First-principles data

[GGA-PBEsol] CuSbN2 (space group I-42d, No. 122): elastic constant C44 = 56.55 GPa, Poisson's ratio (Hill average) = 0.368, longitudinal speed of sound in a polycrystal = 5.441 km/s, transverse speed of sound in a polycrystal = 2.487 km/s, elastic Debye temperature = 353.3 K
[PET-OMat-S (machine-learned potential)] NiTaO4 (space group I-4m2, No. 119) (remark: doubtful: it relaxed to a cell whose proportions differ from the given one's by over 8%): elastic constant C44 = 40.85 GPa, highest zone-centre vibration of the computed cell = 893.2 cm⁻¹, Poisson's ratio (Hill average) = 0.324, longitudinal speed of sound in a polycrystal = 5.665 km/s, transverse speed of sound in a polycrystal = 2.894 km/s, elastic Debye temperature = 417.5 K
[MACE-MPA-0 (machine-learned potential)] Pd4GeSi (space group P4/mmm): elastic constant C44 = 41.38 GPa, Poisson's ratio (Hill average) = 0.371, longitudinal speed of sound in a polycrystal = 4.474 km/s, transverse speed of sound in a polycrystal = 2.029 km/s, elastic Debye temperature = 268.6 K
[MACE-MPA-0 (machine-learned potential)] TaVCr4Ga2 (space group I4/mmm, No. 139): elastic constant C44 = 100.9 GPa, Poisson's ratio (Hill average) = 0.279, longitudinal speed of sound in a polycrystal = 5.826 km/s, transverse speed of sound in a polycrystal = 3.224 km/s, elastic Debye temperature = 445.7 K
[PET-MAD-S 1.6 (machine-learned potential)] Cs2SCl4Br2 (space group I4/mmm): elastic constant C44 = 8.35 GPa, Poisson's ratio (Hill average) = 0.243, longitudinal speed of sound in a polycrystal = 2.429 km/s, transverse speed of sound in a polycrystal = 1.415 km/s, elastic Debye temperature = 147.5 K
[MACE-MPA-0 (machine-learned potential)] Mg5STe4 (space group I-4m2): elastic constant C44 = 18.27 GPa, Poisson's ratio (Hill average) = 0.346, longitudinal speed of sound in a polycrystal = 4.147 km/s, transverse speed of sound in a polycrystal = 2.010 km/s, elastic Debye temperature = 212.1 K
[HISS] CaThF6 (space group Fm-3m, No. 225): elastic constant C44 = 7.05 GPa, Poisson's ratio (Hill average) = 0.330
[PET-OMAD-S (machine-learned potential)] Y2LiSb4 (space group P-4m2): elastic constant C44 = 26.55 GPa, Poisson's ratio (Hill average) = 0.274, longitudinal speed of sound in a polycrystal = 3.875 km/s, transverse speed of sound in a polycrystal = 2.161 km/s, elastic Debye temperature = 245.8 K
[PET-MAD-S 1.6 (machine-learned potential)] BaWS4 (space group I41/amd, No. 141): elastic constant C44 = 9.11 GPa, Poisson's ratio (Hill average) = 0.347, longitudinal speed of sound in a polycrystal = 3.193 km/s, transverse speed of sound in a polycrystal = 1.548 km/s, elastic Debye temperature = 162.8 K
[HISS] MnRhCoSi (space group F-43m, No. 216): elastic constant C44 = 106.4 GPa, largest spin moment on one atom = 3.995 μB, Poisson's ratio (Hill average) = 0.283, longitudinal speed of sound in a polycrystal = 5.967 km/s, transverse speed of sound in a polycrystal = 3.280 km/s, elastic Debye temperature = 469.6 K
[PET-OMAD-S (machine-learned potential)] Mo3TiV2C6 (space group P3m1, No. 156): elastic constant C44 = 172.2 GPa, Poisson's ratio (Hill average) = 0.292, longitudinal speed of sound in a polycrystal = 8.211 km/s, transverse speed of sound in a polycrystal = 4.449 km/s, elastic Debye temperature = 694.7 K
[SevenNet-l3i5 (machine-learned potential)] LaCu2GeSi (space group I4mm): elastic constant C44 = 49.31 GPa, Poisson's ratio (Hill average) = 0.314, longitudinal speed of sound in a polycrystal = 4.700 km/s, transverse speed of sound in a polycrystal = 2.449 km/s, elastic Debye temperature = 312.9 K
[MACE-MPA-0 (machine-learned potential)] Rb2CdBr4 (space group I4/mmm, No. 139): elastic constant C44 = 4.38 GPa, Poisson's ratio (Hill average) = 0.311, longitudinal speed of sound in a polycrystal = 2.375 km/s, transverse speed of sound in a polycrystal = 1.244 km/s, elastic Debye temperature = 121.9 K
[Stillinger-Weber (force field)] Zn7Se5Te2 (space group R3m, No. 160): elastic constant C44 = 25.06 GPa, Poisson's ratio (Hill average) = 0.316, longitudinal speed of sound in a polycrystal = 4.718 km/s, transverse speed of sound in a polycrystal = 2.448 km/s, elastic Debye temperature = 280.9 K
[PET-OMat-S (machine-learned potential)] TaNi6Cu (space group P-6m2, No. 187): elastic constant C44 = 65.07 GPa, Poisson's ratio (Hill average) = 0.330, longitudinal speed of sound in a polycrystal = 5.335 km/s, transverse speed of sound in a polycrystal = 2.687 km/s, elastic Debye temperature = 395.6 K
[PBEsol+D3(BJ)] KAuCl2 (space group R-3m, No. 166) (remark: doubtful: it relaxed to a cell whose proportions differ from the given one's by over 8%): elastic constant C44 = -2.57 GPa